Calculated properties

* LiHg3 [P63/mmc, no. 194]: phonons alone in PBEsol, at 300 K electronic mean free path ℓ at T = 300 K 7.5 nm
* Hf2InC MAX phase: phonons alone in PBEsol, at 300 K electronic mean free path ℓ at T = 300 K 16.8 nm